Simulation summary

crystal  system  theory  result
gaseous XeF2  -  PBE0-D3(BJ)  central-atom-to-ligand Xe-F distance 1.975 angstrom; IAO partial charge of the central Xe atom 1.23 e; QTAIM charge on the central Xe 1.25 e
gaseous XeF⁻  singlet, in loosely held pieces, anion of: xenon monofluoride  ωB97X-D3(BJ)  d(Xe–F) 3.026 angstrom